Computed values

MgO(100) with each replaced O exchanged for 2 F, 11.4 per nm², starting from the bare surface, recoil ejection of Mg from the surface, momentum imparted along the outward normal to Mg lying 0.45 Å below the uppermost atom and held to the surface by 5 Mg-F bonds, 1.41 nm² surface cell at 0 K by PBEsol on r²SCAN geometries (remark: not checked against measurements) → frozen-atom removal energy (to take neutral Mg far away with every atom frozen) 12.95 eV
aqueous cleavage of the Si-O bond of Si(OH)3-OH by water (helped by F⁻), associative pathway, 3 additional explicit waters, etchant concentration 1 mol/L by DLPNO-CCSD(T)/CBS//B3LYP-D4 plus ωB97M-V/SMD solvation (remark: this method missed its lab check) → Gibbs energy of the reactant complex relative to the separated reactants (25 °C) 9.7 kJ/mol, Gibbs energy of the first transition state relative to the separated reactants (Si-O forms and 2 H transfers, 25 °C) 90.8 kJ/mol, Gibbs energy of the first intermediate relative to the separated reactants (adduct, 25 °C) 63.6 kJ/mol, Gibbs energy of the second transition state relative to the separated reactants (2 H transfers, 25 °C) 82.1 kJ/mol, Gibbs energy of the second intermediate relative to the separated reactants (adduct, 25 °C) 62.7 kJ/mol, Gibbs energy of the third transition state relative to the separated reactants (Si-O breaks, 25 °C) 66.5 kJ/mol
Si2H6* → SiH3SiH2* + H* on acac-precovered Rh(211) (1.7 acac/nm²), 1.78 nm² cell, acac: acetylacetonate by r²SCAN+rVV10//rev-vdW-DF2 (remark: not checked against measurements; it may split as it lands; the slab's lower magnetic state isn't used) → reaction energy (each species adsorbed separately) -2.33 eV
4H-SiC (P63mc, hexagonal), Mg–O complex (Mg_{Si}–O_{C}), 4H polytype, charge 0, on the Si site with 4 C at 1.88 to 1.89 Å and the C site with 4 Si at 1.88 to 1.90 Å, atom: Mg with 3 C at 2.06 to 2.07 Å and 1 O at 2.12 Å, part of the defect by r²SCAN ΔSCF (remark: such values missed their lab check, which had only other elements; the frozen core may make Mg's shifts 10 to 20% too large) → core-level Mg 2p binding-energy shift (relative to Mg on Si's site at charge -2) 1.74 eV, initial-state part of the Mg 2p shift (relative to Mg on Si's site at charge -2) 1.60 eV, final-state (screening) part of the Mg 2p shift (relative to Mg on Si's site at charge -2) 0.14 eV
non-crystalline In–Ga–Zn oxide with [In]:[Ga]:[Zn] = 4:1:1, O atom (bonded to 1 In, 1 Ga and 1 Zn; to 2 In, 1 Ga and 1 Zn without the defect; 2.48 Å from the defect) at an O vacancy holding two H (charge 0; as two H on metals; the missing O was bonded to 4 In; nearest metals In at 2.1 Å, In at 2.2 Å, In at 2.3 Å, In at 2.4 Å and Ga at 3.2 Å) by DFT-r2SCAN (remark: not checked against measurements; a learned potential made the glass; with the core hole its sign may differ) → initial-state O 1s binding-energy shift (relative to its element's mean in the defect-free film) -0.20 eV, initial-state O 1s binding-energy shift (relative to the same atom without the defect) -0.19 eV
β-Si3N4, C–C complex (C_{Si}–C_{Si}), spin-polarized, total moment 0 μB at charge state 0 and 1 μB at charge state -1, not the lowest-energy structure but a metastable one at charge state 0 by DFT-r2SCAN (remark: one charge is never the lowest (negative U); the pair isn't bound at some charges; this method missed its lab check) → transition level above valence band (0/-1) 2.31 eV, transition level below conduction band (0/-1) 2.68 eV
gaseous SnH3(NiPr2), name: (diisopropylamido)trihydridotin by G0W0@ωB97X-D3(BJ)//ωB97X-D3(BJ) (remark: not checked against measurements) → binding energy of occupied level 8 (counted from the highest, with levels of like energy grouped) 13.1 eV, binding energy of occupied level 9 (counted from the highest, with levels of like energy grouped) 13.7 eV, binding energy of occupied level 10 (counted from the highest, with levels of like energy grouped) 14.0 eV, binding energy of occupied level 11 (counted from the highest, with levels of like energy grouped) 14.3 eV, binding energy of occupied level 12 (counted from the highest, with levels of like energy grouped) 14.9 eV, binding energy of occupied level 13 (counted from the highest, with levels of like energy grouped) 15.7 eV
m-ZrO2, C–Cl complex (C_{O}–Cl_{O}), charge -2, spin 1/2, on the O site with 4 Zr at a mean 2.21 Å and the O site with 3 Zr at a mean 2.09 Å, about C1 symmetry, nucleus: Zr with 6 O at 2.11 to 2.28 Å and 1 Cl at 2.41 Å, with the most spin by DD-PBE0 on HSE06 geometries (remark: hardly checked against measurements for such a metal; much of the isotropic part may be the PAW potential's error; the isotropic part is numerically unsure by about 3 MHz; the orbital term is left out, and may be large; the isotropic part lacks core polarization) → isotropic ⁹¹Zr hyperfine coupling a 61.6 MHz
SiMe3(NMe2) adsorbed on bare amorphous Al2O3, coverage 0.90 per nm², reacted: split into SiC4H12N (on Al and O) and CH3 (on Al), 1 Si-C bond opened by rev-vdW-DF2//r²SCAN+rVV10 (remark: not checked against measurements; one small patch, and a learned potential made the glass; other products may be lower) → reactive adsorption energy from the gas (negative if exothermic) -2.30 eV
non-crystalline In–Ga–Zn oxide with [In]:[Ga]:[Zn] = 1:4:1, O atom (bonded to 3 Ga at 1.86 to 1.96 Å), quenched, defect-free, sample ID 5 by HSE06 on r²SCAN geometries (remark: such values missed their lab check; a learned potential made the glass) → quadrupole coupling C_Q of ¹⁷O 6.20 MHz
ZrHfO4 (Pc, monoclinic), La–Sr complex (La_{Zr}–Sr_{Hf}), polar orthorhombic phase, Hf and Zr in alternate (001) planes, charge 0, spin 1/2, about C1 symmetry, nucleus: Sr with 8 O at 2.31 to 3.11 Å, part of the defect, 5.73 Å from the atom with the most spin by PBEsol on HSE06 geometries (remark: the defect's images may have set the spin's place; the isotropic part lacks core polarization) → isotropic ⁸⁷Sr hyperfine coupling a 0.11 MHz, axial ⁸⁷Sr hyperfine coupling b (A∥ = a + 2b) -0.04 MHz
α-cristobalite SiO2(101) with 4.9 single silanols per nm², reaction O-InEt2* + NH3 → O-InEt(NH2)* + C2H6 (co-reactant's ligand exchange; following O-H* + InEt3 → O-InEt2* + C2H6; the grafted In is bonded to one O and one OH of the surface), 1.63 nm² cell by transition-state theory on r²SCAN+rVV10 (remark: this method missed its lab check on barriers; a lower path may exist) → log10 of the rate of crossing the barrier in s⁻¹ (from the gas at 1 Torr, per free site, 100 °C) -0.7, log10 of the rate of crossing the barrier in s⁻¹ (from the gas at 1 Torr, per free site, 200 °C) 0.0, log10 of the rate of crossing the barrier in s⁻¹ (from the gas at 1 Torr, per free site, 300 °C) 0.5, log10 of the rate of crossing the barrier in s⁻¹ (from the gas at 1 Torr, per free site, 400 °C) 0.9, log10 of the rate constant of crossing the barrier in s⁻¹ (from the adsorbed state, 100 °C) 0.0, log10 of the rate constant of crossing the barrier in s⁻¹ (from the adsorbed state, 200 °C) 2.8
hydroxylated hexagonal La2O3(0001), with 10.0 OH per nm², C atom (in C12H29N3Ta; bonded to 3 H and C; one of 7 alike) of the adsorbed product of the step O-H* + Ta(NtBu)(NEt2)3 → O-Ta(NtBu)(NEt2)2* + HNEt2, coverage 0.83 per nm² by r²SCAN on r²SCAN+rVV10 geometries (remark: one of several forms of this termination; the surface is metastable, as it has a lower form; the product may have lower forms; a little less sure, as it converged slowly) → Bader charge of C (with the core hole, counting its charge) -1.10 e, adsorbate's gain of Bader electrons with the core hole (which overstates the charge transfer) 0.11
a-GaZnO (Ga:Zn = 5:1), O atom (neighbours Ga at 1.85 Å (which has 4 O), Ga at 1.92 Å (5 O), Zn at 2.02 Å (4 O)), pristine, quenched model 8, 1 eV broadening, energies calibrated against the measured ZnO peak by r²SCAN with half a core hole (remark: such values missed their lab check; a learned potential made the glass) → onset of the O K-edge absorption (where the cross-section reaches 0.25 Mb) 532.78 eV, centroid of the O K-edge absorption (over 528 to 548 eV) 539.07 eV, peak energy of the O K-edge absorption (1st of 3 peaks) 534.9 eV, peak energy of the O K-edge absorption (2nd of 3 peaks) 538.5 eV, peak energy of the O K-edge absorption (3rd of 3 peaks) 540.6 eV
AlN, substitutional Zr on the Al site (Zr_{Al}), charge 0, spin 1/2, about Cs symmetry, nucleus: Zr with 5 N at 2.06 to 2.74 Å, part of the defect and with the most spin by DFT-HSE06 (remark: hardly checked against measurements for such a metal; much of the isotropic part may be the PAW potential's error; the isotropic part is numerically unsure by about 3 MHz; the orbital term is left out, and may be large; the isotropic part lacks core polarization) → principal ⁹¹Zr hyperfine value (smallest in size) 63.0 MHz, principal ⁹¹Zr hyperfine value (middle in size) 78.1 MHz, principal ⁹¹Zr hyperfine value (largest in size) 127 MHz
ZnO, substitutional Ru on the Zn site (Ru_{Zn}), charge 0, spin 2, about Cs symmetry, nucleus: O with 3 Zn at 1.95 to 1.98 Å and 1 Ru at 2.08 Å, 2.08 Å from the atom with the most spin, mean of 2 alike by r²SCAN on HSE06 geometries (remark: in a test radical the isotropic part was over 25% off the all-electron value) → isotropic ¹⁷O hyperfine coupling a -16.2 MHz, axial ¹⁷O hyperfine coupling b (A∥ = a + 2b) -1.20 MHz
GaAs, Sn–vacancy complex (Sn_{Ga}–V_{Ga}), charge -1, spin 1/2, about C1 symmetry, nucleus: As with 3 Ga at 2.42 to 2.45 Å, 3.66 Å from the atom with the most spin by DD-PBE0 on HSE06 geometries (remark: probably depends on the cell's size; sensitive to the k-mesh; the isotropic part lacks core polarization) → isotropic ⁷⁵As hyperfine coupling a 72.6 MHz, axial ⁷⁵As hyperfine coupling b (A∥ = a + 2b) 15.2 MHz
cation-deficient wurtzite AlN with 2.08% of cation sites vacant to compensate Hf on 6.25% of cation sites, (0001) film, biaxial strain ε = -3%, one Al44Hf3N48 quasirandom cell, lowest-lying unconstrained +P to −P path found, 48 f.u. by HSE06 on r²SCAN+rVV10 geometries (remark: not checked against measurements) → switching barrier 79.9 meV per formula unit
dimer-reconstructed Ge(100)-(2×1) surface with each dimer atom capped by one Cl, etch step Br(g) → Br (on the site's own Ge), with none of the surface's bonds parted (the first reaction of Br• near the Ge-Ge dimer bond of (*Ge)2(*GeCl)GeCl), 1.28 nm² supercell by RPBE//r²SCAN+rVV10 (remark: r2SCAN+rVV10 missed its lab check on barriers; a barrierless path may exist; another bond may react more easily; its electronic state is in doubt; semilocal DFT tends to lower or remove radicals' barriers; the etchant has already bound at the start; the saddle covers only part of the step; the saddle may be that of another motion) → reverse barrier 0.06 eV
solid Fe(C17H29)(C13H19) (C17H29 has SMILES CC(C)(C)c1cc(C(C)(C)C)[c-](C(C)(C)C)c1, C13H19 has SMILES C=C(C)[CH-]C1=CCC2CC1C2(C)C), crystal type: molecular, space group: P212121, formula units per primitive cell: 4 by rev-vdW-DF2 → density 1.201 g/cm³, shortest lattice constant 9.536 Å, middle lattice constant 14.782 Å, longest lattice constant 18.226 Å
AlTi (P4/mmm, tetragonal), V_Al–He complex, He adjacent to 5 Ti and 7 Al, one Ti_Al antisite formed by Ti vacating its own site by DFT-r2SCAN (remark: run without spin, though r2SCAN would give the crystal moments; rough, from a coarse k-mesh) → relaxation volume 2.8 Å³
the reaction SiH3Cl* → SiH2Cl* + H* on Si-terminated tetragonal MoSi2(112) precovered with 4.0 N(CH3)2 per nm², 1.24 nm² cell by rev-vdW-DF2 (remark: not checked against measurements) → reaction energy (each species adsorbed separately) -0.49 eV
a-InGaO (In:Ga = 1:1), O atom (bonded to 2 In and 1 Ga; 2.74 Å from the defect) at interstitial H (charge +1; as a hydroxyl; nearest metals Ga at 2.4 Å, Ga at 2.4 Å, In at 2.8 Å, In at 2.9 Å and Ga at 3.0 Å) by DFT-r2SCAN (remark: such values missed their lab check; a learned potential made the glass; includes a lasting rearrangement of the glass) → quadrupole coupling C_Q of ¹⁷O 6.36 MHz, field-gradient asymmetry η 0.31
AsH3 adsorbate on a hydroxylated Y2O3(111) surface (bixbyite structure) with a bridging OH coverage of 3.1 per nm², non-dissociative adsorption, θ = 0.52 nm⁻² by RPBE-D3//r²SCAN+rVV10 (remark: not checked against measurements) → adsorption energy (negative if bound) -0.41 eV
sp²-bonded amorphous BN, reaction B-N + H2S → B-SH + H-N of one molecule with one B-N bond, at one 1.48 Å bond picked for a low transition state and for a low product, with the attacked B bonded to 3 N, and the leaving N to 3 B at angles of 102° and 143° to the bond, with the molecule beside it, before it reacts by r²SCAN+rVV10 (remark: the glass is a bond-switching model) → Bader charge of the attacked B 2.28 e, Bader charge of the leaving N -2.26 e, Bader charge of the molecule's S -0.03 e, Bader charge of the transferred H -0.01 e
Si dangling bond (backed by one Ge, one O and one Si) with P in place of the Si near the interface of SiO2 on Si0.5Ge0.5(001) strained to Si, 0.7 Å from interface 2 on the Si0.5Ge0.5 side by DFT-HSE06 (remark: one site in one model) → net spin moment (charge state 0) 0.00 μB, length of the P atom's shortest bond, to O (charge state 0) 1.648 Å, intrinsic atomic orbital (IAO) charge of the P atom (charge state 0) 0.38 e
monoclinic HfO2 (P21/c, monoclinic), C–vacancy complex (C_{O}–V_{O}), O sites with 4 Hf ligands, mean bond length 2.20 Å, and 3 Hf ligands, mean bond length 2.08 Å, net spin moment 0 μB when the charge is +2 and 1 μB when it is +1, metastable geometry at charge +1 by DFT-HSE06 (remark: it has rearranged away from the named sites; one charge is never the lowest (negative U); one vibration describes it poorly; from an extrapolated curve; such barriers missed their lab check, and real ones can be far lower) → classical capture barrier from the configuration-coordinate curves (electron capture at charge +2) 0.01 eV
isolated Ti adatom on Zr(0001) by r²SCAN+rVV10 (remark: this method missed its lab check on barriers; the slab's magnetism may be an artefact) → hopping diffusion barrier in the easiest direction 0.045 eV
CH3CH2CH2CH3(ads) → CH3CH2CH2CH2(ads) + H(ads) on C54-TiSi2(131) (Si/Ti termination, a < b < c) by optB88-vdW//rev-vdW-DF2 (remark: the same calculation in rev-vdW-DF2 missed its lab check; the barrier may be too low, as DFT didn't follow the whole path) → activation barrier from the adsorbed reactant 0.86 eV, energy of the transition state relative to the gas-phase reactant 0.05 eV
TaC (Fm-3m, cubic), V_Ta–P complex, P coordinated by 3 C, vacancy formation energy included, P referenced to P2 gas and removed Ta to elemental Ta by DFT-r2SCAN (remark: not checked against measurements) → solution energy (without zero-point energy) 3.68 eV, solution energy (with zero-point energy) 3.72 eV
antipolar orthorhombic (Pbca) HfO2 with La on 3.12% of the cation sites and P on 3.12% of the cation sites, stress-free, one quasi-random Hf30LaPO64 cell by DFT-r2SCAN (remark: not checked against measurements) → energy relative to the polar Pca21 phase 6.5 meV per formula unit
Ti(CH3)Cl3 + CH3OH → Ti(CH3O)(CH3)Cl2 + HCl (gas-phase protonolysis) by PBE0-D3(BJ)//ωB97X-D3(BJ) (remark: the same calculation in ωB97M-V missed its lab check on activation energies) → activation enthalpy at 298 K (from separated reactants, singlet path) 11.7 kJ/mol